1. Ag4Hg2SiGeSe4Te4 [#5]: DFT-LDA (remark: doubtful: it includes the strain energy of another functional's geometry) energy of mixing from Ag2HgGeSe2Te2 and Ag2HgSiSe2Te2 in the C2 structure 1.036 meV/atom